Simulation summary

Crystal  Symmetry  Case  Method  Remark  Result
CsK2Br3  P-3m1  -  DFT-PBEsol  -  theoretical largest spacing between adjacent energy levels near the Fermi level 4.260 eV; theoretical energy separation between the highest filled and lowest empty states 4.260 eV
Ru₂Rh₃Pt₄(100) slab  C2/m  film thickness 10.9 Å  DFT-HSE06  -  DOS within ~0.2 eV of EF 0.969 states/eV per atom
Ta₂WSe₄Te₂  P3m1  -  HSE12  doubtful: the cell's symmetry or starting geometry may have kept it from a lower structure  DOS within ~0.4 eV of EF 0.421 states/eV per atom
Li₂H₆PtO₆  P-3  lead replacing lithium, 1/6 substitution  rev-vdW-DF2  doubtful: the moment doesn't fit the electron count, so bands are partly filled on this k-mesh  net μ_spin per cell 0.552 Bohr magnetons; max. atomic spin moment ms 0.094 Bohr magnetons
TiCu2Al  Fm-3m  Cr substituting for Cu, 1 in 16  DFT-r2SCAN  -  DOS within ~0.4 eV of EF 0.409 states/eV per atom
Pb4S2SeTe  R-3m  -  r²SCAN+rVV10  -  theoretical minimum direct band gap 0.701 eV
GdVO₄  I4₁/amd  silicon replacing oxygen, 1/24 substitution  RS-DDH  doubtful  theoretical largest spacing between adjacent energy levels near the Fermi level 1.654 eV
Fe₅B₂Si  Fmmm  -  DFT-PBEsol  -  DOS within ~0.4 eV of EF 0.912 states/eV per atom; DOS spin polarization near EF -40.14 %; max. atomic spin moment ms 1.867 Bohr magnetons
SrAgSBr  P4/nmm  -  DFT-HSE06  -  lattice constant a 5.090 Å; lattice parameter c 8.081 Å; crystal density 4.877 g/cm^3; average nearest-neighbor distance 2.871 Å; mean interatomic distance between sulfur and its 4 nearest neighbouring atoms 2.663 Å
Ba6RhSb2  P31m  -  DFT-PBEsol  -  DOS within ~0.4 eV of EF 0.848 states/eV per atom
BaGa2Al4  Cmmm  (100) surface, 9.0 Å film  vdW-DF2  doubtful  DOS within ~0.2 eV of EF 0.400 states/eV per atom
Li2HgSnTe4  I-42m  -  DFT-r2SCAN  -  lattice constant a 6.406 Å; lattice parameter c 12.85 Å